ordered TiTaGe1.5Si2.5 (C2, no. 5), neutral V_Si (next to 1 Ge, 4 Si, 3 Ta and 2 Ti), cell size N_atoms = 24
functional: MS1
density of states within about 0.4 eV of the Fermi energy: 0.392 states/eV per atom